Calculated properties

Task: estimate the r2SCAN meta-GGA result for a boron atom occupying an oxygen lattice site (BO) in pyrite-type MgO2 (6.25% B).
Answer: net spin moment of the cell 1 μB and largest spin moment on one atom 0.124 μB

Task: estimate the DFT (PBEsol) result for an antimony atom occupying a carbon lattice site (SbC) in CMgN2 (space group R-3m) (1 in 8).
Answer: net spin moment of the cell 1 μB and largest spin moment on one atom 0.217 μB

Task: estimate the HSE06 hybrid DFT result for Gd substituting for In (4-fold site) in InTe (space group I4/mcm) (1 in 16) (remark: doubtful).
Answer: net spin moment of the cell 7.236 μB and largest spin moment on one atom 7.099 μB

Q: What does DFT (PBEsol) give for Al substituting for Zn in ZnO2 (space group Pa-3) (1 in 16)?
A: The net spin moment of the cell is 1 μB and the largest spin moment on one atom is 0.054 μB.

Q: What does DFT (PBEsol) give for a phosphorus atom occupying an oxygen lattice site (PO) (next to 1 In and 2 Ta) in wolframite InO4Ta (space group P2/c) (3.12% P)?
A: The net spin moment of the cell is 1 μB and the largest spin moment on one atom is 0.388 μB.

Task: estimate the AM05 result for W substituting for V in MgVO3 (space group Cmcm) (1 in 8).
Answer: net spin moment of the cell 7 μB and largest spin moment on one atom 0.988 μB

Task: estimate the DFT-LDA result for a copper atom occupying a zinc lattice site (CuZn) (site 3 of 3) in ordered ZnS0.4Se0.6 (space group Cm) (1 in 15) (remark: doubtful).
Answer: net spin moment of the cell 0.414 μB and largest spin moment on one atom 0.114 μB

Q: What does r2SCAN meta-GGA give for a neutral fluorine monovacancy (VF) (site 1 of 3) in CrF6GaIn (space group C2) (27-atom cell)?
A: The net spin moment of the cell is 11 μB and the largest spin moment on one atom is 3.312 μB.

Task: estimate the r²SCAN+D3(BJ)-ATM result for a titanium atom occupying a copper lattice site (TiCu) in chalcopyrite CuGaTe2 (1 in 8) (remark: doubtful: the moment doesn't fit the electron count, so bands are partly filled on this k-mesh).
Answer: net spin moment of the cell 2.185 μB and largest spin moment on one atom 1.545 μB

Q: What does r²SCAN+rVV10 give for Se substituting for Cl in Rb2GeCl4Br2 (space group I4/mmm) (1 in 16)?
A: The net spin moment of the cell is 1 μB and the largest spin moment on one atom is 0.513 μB.

Q: What does rVV10 give for a cobalt atom occupying a zirconium lattice site (CoZr) in S3Zr (space group P2_1/m) (1 in 8)?
A: The net spin moment of the cell is 1 μB and the largest spin moment on one atom is 0.559 μB.

Task: estimate the AM05 result for W substituting for Ta in NaBi2TaO6 (space group R3) (1 in 4).
Answer: net spin moment of the cell 0.999 μB and largest spin moment on one atom 0.604 μB

Q: What does MGGAC give for neutral interstitial fluorine (F_i) in Al4N3P (space group Pm) (32-atom cell) (remark: doubtful)?
A: The net spin moment of the cell is 0.334 μB and the largest spin moment on one atom is 0.053 μB.

Q: What does HSE06 hybrid DFT give for V substituting for Mo (site 2 of 3) in TaMo3Se6Te2 (space group P3m1) (1 in 9) (remark: doubtful: the run may have ended in a false, metastable or unconverged electronic or spin state)?
A: The net spin moment of the cell is 0.699 μB and the largest spin moment on one atom is 1.264 μB.

Q: What does SOGGA give for an iron atom occupying a nickel lattice site (FeNi) in Al6CuNi2Pt3 (space group P2/m) (1 in 4) (remark: doubtful)?
A: The net spin moment of the cell is 1.071 μB.

Task: estimate the r²SCAN+rVV10 result for an indium atom occupying a cadmium lattice site (InCd) in CdSnTe4Zn2 (space group I-4) (1 in 4) (remark: doubtful: the moment doesn't fit the electron count, so bands are partly filled on this k-mesh).
Answer: net spin moment of the cell 0.500 μB and largest spin moment on one atom 0.126 μB